extra H atom at an interstitial site near the amorphous Al2O3/amorphous InGaZnO4 interface, 4.5 Å into the amorphous InGaZnO4 from interface 1, bonded to 1 O at charge +1, bonded to 1 Ga at charge -1; TASK (remark: one site in one model; shallow levels aren't counted; its depth differs with its charge); most stable defect charge state with the Fermi energy at the amorphous InGaZnO4 valence-band edge 1 e; q(EF = E_CBM), a-InGaZnO4 -1 e
Zr (zirconium) (P6_3/mmc, hexagonal), Pd_Zr at the (0001) I2 stacking fault; DFT-r2SCAN; shortest interatomic distance from Pd at the site adjacent to the fault plane (closest site) 3.1 Å; dNN(Pd) far from the fault 3.094 Å; ΔV_rel at a site remote from the fault plane -11.9 Å3
one extra K atom in porous carbon-doped silicon oxide (SiCOH) with two methyl groups for each three Si, charge +1, mean over cells; DD-PBE0 on r²SCAN geometries (remark: not checked against measurements; the glass is a bond-switching model); diffusion barrier for 10 Å of travel starting at the global-minimum site 0.44 eV
WSi2N4/WSi2N4 bilayer at 0° twist in AbBcBbA BcCaCcB registry, sites lettered from the bottom, anions in capitals, doped by two symmetric gates, carriers at 300 K, atoms held fixed; rev-vdW-DF2 with spin-orbit coupling (remark: not checked against measurements); fraction of the doped electrons in layer 1 from the bottom at n = 0.3×10¹³ cm⁻² 0.05; fraction of the doped electrons in layer 2 from the bottom at n = 0.3×10¹³ cm⁻² 0.95; fraction of the doped electrons in layer 1 from the bottom at n = 1×10¹³ cm⁻² 0.26; fraction of the doped electrons in layer 2 from the bottom at n = 1×10¹³ cm⁻² 0.74; fraction of the doped electrons in layer 1 from the bottom at n = 3×10¹³ cm⁻² 0.40; fraction of the doped electrons in layer 2 from the bottom at n = 3×10¹³ cm⁻² 0.60
zinc-blende GaAs (F-43m), Mn on Ga's site, charge -1, 5 unpaired electrons, no free-carrier scattering, 1e20 defects/cm³; r²SCAN + T-matrix and Boltzmann transport (remark: this method missed its lab check on dopants that give free carriers; the defect's scattering is probably a little low; leaves out scattering by the defect's spin or reorientation); phonon heat conductivity at a temperature of 200 K 45.8 W m⁻¹ K⁻¹; phonon heat conductivity at a temperature of 400 K 24.1 W m⁻¹ K⁻¹; phonon heat conductivity at a temperature of 600 K 16.1 W m⁻¹ K⁻¹
Cl-covered RuAl(110) (4.0 Cl/nm² on the terrace), etch step *AlCl + *Cl → AlCl2(g) (the Al is an adatom, and takes Cl from the terrace), 1.00 nm² cell; rev-vdW-DF2//r²SCAN+rVV10 (remark: not checked against measurements; its electronic state is in doubt; r2SCAN+rVV10's magnetism here may be an artefact; the open-shell product is less sure); overall reaction energy to the desorbed products 3.67 eV; E_des(product) 3.50 eV; desorption energy of the gaseous product from its lowest adsorbed form found 3.51 eV
Cl adatom on Si-terminated CoSi2(111); rev-vdW-DF2 (remark: this method missed its lab check); adsorption energy (negative values indicate binding) -3.22 eV; formation energy with HCl(g) and H2(g) as reference states -0.94 eV
TaSi2 (P6422), (0001) surface; optB88-vdW//rev-vdW-DF2 (remark: not checked against measurements); work function φ 4.45 eV; vs experiment: TaSi2 (P6222): work function = 4.71 eV (298 K)
gas-phase dissociative electron attachment e⁻ + SiH3(NHMe) → SiH2(NHMe) + H⁻; B2GP-PLYP-D3(BJ)//ωB97X-D3(BJ) (remark: not checked against measurements); thermodynamic threshold energy at 0 K 3.22 eV
α-cristobalite SiO2(101) surface with 4.9 single silanols/nm², etch step (*O)3SnF + H2O(g) → (*O)2SnF(OH)···*OH (H2O adding across the Sn-O back bond; Sn in place of the reacting Si atom), 1.63 nm² cell; rev-vdW-DF2//r²SCAN+rVV10 (remark: r2SCAN+rVV10 missed its lab check on barriers); reaction barrier measured from the adsorbed initial state 0.61 eV; transition-state energy minus the sum of the isolated reactant energies -0.26 eV; reverse barrier height 0.31 eV
fragmentation of surface-bound CCHCHC into surface-bound CHCHC and a carbon adatom on the silicon-terminated (021) face of C49 TiSi2 (axes chosen so that a < c < b); harmonic transition-state theory on optB88-vdW//rev-vdW-DF2 (remark: the same calculation in rev-vdW-DF2 missed its lab check on barriers); log10 of the forward rate coefficient in s⁻¹ at 200 °C -0.6; log10 of the forward rate coefficient in s⁻¹ at 300 °C 1.8; log10 of the forward rate coefficient in s⁻¹ at 400 °C 3.5; log10 of the reverse reaction rate per site in s⁻¹ at unit coverages and 300 °C -2.9
gas-phase reaction BCl2(NHtBu) → BCl2 + NHtBu; a collision-limit estimate on r²SCAN-D4//PBE0-D3(BJ) (remark: not checked against measurements); log₁₀ of the upper-bound high-pressure-limit rate coefficient in s⁻¹ at 200 °C -35.4; log₁₀ of the upper-bound high-pressure-limit rate coefficient in s⁻¹ at 300 °C -25.7; log₁₀ of the upper-bound high-pressure-limit rate coefficient in s⁻¹ at 400 °C -18.9
diamond cubic Si (Fd-3m), interstitial H next to interstitial O, charge 0, spin 1/2, about Cs symmetry, nucleus: O with 2 Si at 1.62 to 1.65 Å, part of the defect, 2.99 Å from the atom with the most spin; DD-PBE0 on HSE06 geometries (remark: this charge is never the stable one; probably depends on the cell's size); isotropic ¹⁷O hyperfine constant A_iso -8.14 MHz; anisotropic part b of the ¹⁷O hyperfine interaction (A∥ = a_iso + 2b) -0.10 MHz; ¹⁷O quadrupolar coupling constant CQ -4.52 MHz; net unpaired spin inside the atomic Voronoi polyhedron 0.013 electrons
gas-phase dissociative ionization e⁻ + GaF3(SMe2) → GaF2(SMe2) + F⁺ + 2 e⁻; PBE0-D3(BJ)//ωB97X-D3(BJ) (remark: not checked against measurements); thermodynamic threshold energy at 0 K 22.78 eV
clean Cu(111) surface, N atom (in NO; bonded to O, and to 3 Cu of the surface) of reacted FNO (split into F (on Cu) and NO (on Cu)), coverage 1.14 per nm²; RPBE ΔSCF on r²SCAN+rVV10 geometries (remark: not checked against measurements; other products may be lower); ΔBE(N 1s) vs. N bonded to O and F in FNO(g), bare-surface work function added -8.72 eV
amorphous ternary oxide containing indium and zinc in a mole ratio of 1 to 3, O atom (bonded to 1 In and 3 Zn; 2.81 Å from the defect) at an O vacancy holding one H (charge -1; as H on metal; the missing O was bonded to 1 In and 3 Zn; nearest metals Zn at 1.5 Å, Zn at 1.7 Å, Zn at 1.8 Å, Zn at 2.6 Å and Zn at 2.9 Å); HSE06 on r²SCAN geometries (remark: such values missed their lab check; a learned potential made the glass; metals trap two of the electrons, and in HSE06 such forms are almost never as stable as charge +1); NQCC C_Q for ¹⁷O -1.44 MHz
otherwise clean 2×1 surface of fully strained Si0.5Ge0.5(001) on Si, in-plane strain −2.0%, reaction SiH3* → SiH2* + H* (decomposition of an adsorbed fragment; the group's H moves to a surface Si atom that is three or more bonds from its site, and its Si atom bonds to a surface Ge atom that is two bonds from its site) at the two atoms of one dimer (Si-SiH3 and Si-H), 2.36 nm² cell; RPBE//r²SCAN+rVV10 (remark: not checked against measurements; a state with two lone dangling bonds may have a lower, spin-polarized form; one random arrangement of the alloy; the reference surface relaxed to a lower form); ΔE_rxn 0.27 eV
interstitial P in the subsurface of Al/Sc-terminated Al3Sc(111), 1.1 P atoms/nm², most stable site up to 2.15 Å deep; BEEF-vdW on rescaled rev-vdW-DF2 geometries (remark: the same calculation in rev-vdW-DF2 missed its lab check on pure metals; a host atom moved far off its site; metastable, as a structure with a displaced host atom lies over 1 eV lower); energy change on absorbing one phosphorus atom from PH3 gas, leaving 3/2 H2 in the gas phase (negative if energy is released) 0.40 eV; energy relative to adsorbed P 1.70 eV
the reaction CH3C(O)CC(CH3)O* → CH3C(C)O* + CH3CO* on Ru/Si-terminated CsCl-type RuSi(110); optB88-vdW//rev-vdW-DF2 (remark: the same calculation in rev-vdW-DF2 missed its lab check); ETS − EIS, with the adsorbed reactant as initial state 1.16 eV
clean Ru(0001) surface, reaction Ti(NMe2)4 → C8H23N4Ti* + H* (by C-H scission; Ti(NMe2)4 = tetrakis(dimethylamido)titanium) at a full inhibitor layer of butanethiol (bound by BuSH → C4H9S* + ½ H2; 5.7 per nm²), less one molecule per cell,, 1.57 nm² cell, gas at 10 Pa; transition-state theory on rev-vdW-DF2//r²SCAN+rVV10 (remark: not checked against measurements; a product has no bond to the surface, and might desorb; an unconfirmed saddle; with estimated vibrations); base-10 logarithm of the reverse rate coefficient in s⁻¹ at 250 °C 0.0
InGaZnO4 (amorphous), In atom (bonded to 6 O; 2.51 Å from the defect) at interstitial H (charge -1; as a hydroxyl; nearest metals In at 2.5 Å, In at 2.5 Å, In at 2.6 Å, Zn at 2.9 Å and Ga at 3.1 Å); HSE06 on r²SCAN geometries (remark: such values missed their lab check, which had only other elements; a learned potential made the glass; metals trap two of the electrons, and in HSE06 such forms are almost never as stable as charge +1; includes a lasting rearrangement of the glass); C_Q (e²qQ/h) of ¹¹⁵In 143 MHz
P63mc phase of ZnO incorporating 1.2×10²¹ Si atoms per cm³ in place of 2.78% of its Zn atoms, periodic array of neutral dopants, at the undoped r2SCAN lattice, no spin-orbit coupling; TASK on r²SCAN geometries (remark: the same calculation in HSE06 missed its lab check); band-filling shift of the absorption edge for as many electrons in the rigid bands of the dopant-free host 1.836 eV; electron optical mass (pristine host, rigid-band model, same carrier concentration) 0.543 m0; rigid-band unscreened plasma energy of the pristine host at equal electron density 2.44 eV
formation of Cl⁻ and neutral GeCl3(py) by DEA to GeCl4(py) in the gas phase, py: pyridine; r²SCAN-D4//ωB97X-D3(BJ) (remark: not checked against measurements); thermodynamic threshold energy at 0 K -0.37 eV
Si2N2O (Cmc21), P on Si's site next to interstitial H, charge -1, spin 1/2, about C1 symmetry, nucleus: Si with 1 O at 1.62 Å and 3 N at 1.72 to 1.73 Å, 2.74 Å from the atom with the most spin; r²SCAN on HSE06 geometries (remark: this charge is never the stable one); net unpaired spin inside the atomic Voronoi polyhedron 0.006 electrons
amorphous TiO2 with 4.1 OH per nm², reaction O-H* + MoOCl4 → O-MoOCl3* + HCl, 1.46 nm² cell; ωB97M-V//r²SCAN+rVV10 (remark: not checked against measurements; one patch of a glass that a learned potential made); reaction energy from the separated reactants to the adsorbed products -1.29 eV; reaction energy including product desorption, relative to the separated reactants -0.95 eV; energy of desorption of the volatile product 0.34 eV
a-InGaZnO (In:Ga:Zn = 1:2:1), O atom (bonded to 2 In and 1 Ga; 1.69 Å from the defect) at interstitial H (charge +1; as a hydroxyl; nearest metals Zn at 2.4 Å, Ga at 2.4 Å, In at 2.4 Å, Ga at 2.8 Å and In at 2.8 Å); LAK on r²SCAN geometries (remark: such values missed their lab check; a learned potential made the glass); NQCC C_Q for ¹⁷O 4.28 MHz
gas-phase dissociation Ti(SMe)4⁺ (rearranged) → Ti(SMe)3 + SMe⁺; ωB97M-V//ωB97X-D3(BJ) (remark: not checked against measurements); 0 K dissociation energy 3.88 eV
CaCo2Si2 (I4/mmm, tetragonal); DFT-r2SCAN (remark: not checked against measurements); areal ballistic conductance for transport normal to the (001) plane 0.542 ×10¹⁵ S/m²; areal ballistic conductance for transport normal to the (100) plane 0.424 ×10¹⁵ S/m²; areal ballistic conductance for transport normal to the (110) plane 0.415 ×10¹⁵ S/m²; areal ballistic conductance for transport normal to the (101) plane 0.448 ×10¹⁵ S/m²; areal ballistic conductance for transport normal to the (111) plane 0.424 ×10¹⁵ S/m²; orientation-averaged ballistic conductance per unit area 0.461 ×10¹⁵ S/m²
Cl-covered Ge(001)-2×1, reaction GeH4(g) + Cl* → H* + GeH3Cl(g) (exchange with a surface group; the two bonds swap partners) at a surface Sn atom next to Ge, 2.56 nm² cell; transition-state theory on ωB97M-V//r²SCAN+rVV10 with a CCSD(T) cluster correction (remark: not checked against measurements); log10 of the rate in s⁻¹ per unoccupied site for gas-phase reactant at 1 Torr crossing the barrier at 300 °C -8.9; log10 of the rate in s⁻¹ per unoccupied site for gas-phase reactant at 1 Torr crossing the barrier at 400 °C -7.2; log10 of the rate in s⁻¹ per unoccupied site for gas-phase reactant at 1 Torr crossing the barrier at 500 °C -5.8; log10 of the rate constant in s⁻¹ from the adsorbed state at 300 °C -0.8; log10 of the rate constant in s⁻¹ from the adsorbed state at 400 °C 1.1
α-AlF3(01-12) plus one AlF3 unit, reaction AlI2* + F* + SiI4(g) → AlI3* + SiFI3(g) at the added Al atom (originally bonded to 5 F), 1.92 nm² cell; ωB97M-V//r²SCAN+rVV10 (remark: not checked against measurements; a state may be metastable); ΔE of ligand uptake -0.01 eV
monoclinic hafnium(IV) oxide, Hf-site Al next to H in an interstitial position, charge -1, spin 1/2, about C1 symmetry, nucleus: Hf with 7 O at 2.05 to 2.36 Å and 1 H at 2.56 Å, with the most spin; r²SCAN on HSE06 geometries (remark: this charge is never the stable one); net unpaired spin inside the atomic Voronoi polyhedron 0.260 electrons
W (wolfram) (Im-3m, cubic), Sn solute substituting for W at the 71° mixed dislocation with Burgers vector 1/2⟨111⟩, Burgers vector 1/2⟨111⟩, line along ⟨111⟩, glide plane (110), one defect per 8.2 Å of line; DFT-PBEsol; shortest interatomic distance to Sn at the core 2.75 Å; net charge of Sn at the dislocation core from Löwdin population analysis -0.33 e; separation between the most favourable binding site and the centre of the dislocation core 2.3 Å; ΔV/V (Voronoi) of its most favorable site in the clean core 13.0 %